Q: What does GGA-PBEsol give for Al1 Cu1 Ni1 Ti1 (F-43m)?
A: The formation energy is -0.5 eV atom⁻¹.

Q: What does HSE06 hybrid DFT give for B1 C1 Na1 (P-6m2)?
A: The calculated Eg^dir is 1.807 eV.

Q: What does GGA-PBEsol give for Mo2 Rh1 V1 (P4/mmm)?
A: The C13 is 224.6 GPa, the C33 is 326.6 GPa, the C44 is 84.98 GPa, the Drude ħω_p (rms average over x, y and z) is 5.164 eV, the free-carrier plasma energy in the ab plane is 5.230 eV and the Drude ħω_p (c-axis component) is 5.029 eV.

Task: estimate the PBEsol+DMFT result for C1 Mn4 P1 (I422).
Answer: largest lasting magnetic moment of any d shell in the paramagnetic regime 1.874 Bohr magnetons, largest unscreened (instantaneous) d-shell local moment 2.658 Bohr magnetons and mass enhancement factor 4.198

Task: estimate the GGA-PBEsol result for Co2 Mg1 Si2 Sr1 (P-3m1).
Answer: formation energy -0.4 eV atom⁻¹

Task: estimate the rMGGAC result for SrLa2S2F4 (I4/mmm) (+1% biaxial strain in the (001) plane, other dimensions held).
Answer: calculated band gap 2.5 eV

Q: What does MS2 give for Al1 Se1 (R3m) (remark: doubtful: it includes the strain energy of another functional's geometry)?
A: The formation energy is -0.8 eV atom⁻¹.

Q: What does MACE-MPA-0 (machine-learned potential) give for Fe7 Ga1 (I4/mmm)?
A: The C44 is 121.0 GPa, the ν (Hill average) is 0.305, the longitudinal wave speed cL in a polycrystal is 6.069 km/s, the isotropic aggregate VS is 3.212 km/s and the Debye characteristic temperature from elastic data is 465.7 K.

Q: What does r2SCAN meta-GGA give for HfNi6Sn (P4/mmm)?
A: The average volume per atom is 13 Å3/atom.

Q: What does r2SCAN+D3(BJ) give for K2 Li2 Se1 Te1 (P4mm) (+2.4% uniaxial strain along [110], other dimensions held)?
A: The E_strained − E_unstrained is 2.369 meV per atom and the axial stress under uniaxial loading (tensile positive) is 1.158 GPa.

Task: estimate the LAK result for Ge1 Ni1 Si1 (F-43m) (on the lattice of NiAlGe).
Answer: net magnetization 0.0 μB/atom

Q: What does WC give for Mo2 Ta2 W1 (I4mm)?
A: The D(E) averaged from about 0.2 eV below to about 0.2 eV above EF is 0.514 states/eV per atom.

Q: What does r2SCAN meta-GGA give for Mn4Fe3Ni (P4/mmm)?
A: The largest single-site spin moment (m_max) is 3.543 Bohr magnetons.

Q: What does MACE-MPA-0 (machine-learned potential) give for IrRh5Si4 (C2/m)?
A: The formation energy is -0.8 eV atom⁻¹.

Q: What does GGA-PBEsol give for La1 O4 Sb1 (I41/a)?
A: The C13 is 76.05 GPa, the C33 is 166.9 GPa, the C44 is 33.51 GPa, the ν (Hill average) is 0.390, the longitudinal wave speed cL in a polycrystal is 5.000 km/s and the isotropic aggregate VS is 2.123 km/s.

Measurements on N1 Na1 O3 (R-3c) find a formation enthalpy of -467.9 kJ/mol, or -0.9699 eV/atom (298 K).
Q: What does SevenNet-0 (machine-learned potential) give for N1 Na1 O3 (R32)?
A: The formation energy is -1.0 eV atom⁻¹.